compound & space group & functional & remark & result \\
\hline
ordered Mg$_{0.125}$Hg$_{0.25}$Zn$_{0.625}$Te & P3m1 & PET-MAD-S 1.6 (machine-learned potential) & - & arithmetic mean of the Voigt and Reuss shear moduli 18.89 GPa; VRH-averaged elastic modulus E 49.42 GPa; elastic stiffness coefficient c$_{11}$ 68.57 GPa; elastic stiffness coefficient c$_{12}$ 31.52 GPa; elastic stiffness coefficient c$_{13}$ 24.95 GPa; elastic stiffness coefficient c$_{33}$ 86.68 GPa \\
monoclinic NiP$_{2}$ & - & PBEsol & doubtful: the gap is so narrow that the bands may be inverted & hole effective mass m$_{h}$* harmonically averaged over directions 0.103 m_0 \\
wurtzite ZnO & P6$_{3}$mc & rigid-ion Morse (force field) & - & relative energy vs. the sphalerite-type polymorph -20.66 meV per atom \\
TaNbO$_{5}$ & P1 & PBE & - & calculated E$_{g}$^dir 2.810 eV \\